Simulation summary

We ran GGA-PBE on the point defect Cd_Ga in FeCoGaAl (space group P4mm) (site fraction 1/8) (remark: doubtful) and found that its total spin moment per cell is 4.16 μB.
When Ca8SCl15 (space group Cm) (pair in the close arrangement) is calculated with MACE-MPA-0 (machine-learned potential) (remark: doubtful: it includes the strain energy of another functional's geometry), the energy change ΔE on forming the pair from isolated defects is -0.945 eV.